Simulation summary

crystal, symmetry, functional, result
K3Ba2NpS6, C2/m, r2SCAN+rVV10 shifted to the HSE06 gap, refractive index along c* at a wavelength of 589 nm 2.31; index of refraction for b-polarized light (589 nm) 2.40; a-axis refractive index at 589 nm 2.50
YSb3Te6, P21/m, r2SCAN+rVV10, Y-site Vzz -1.66 ×10²¹ V/m²; asymmetry parameter of the electric field gradient at Y 0.26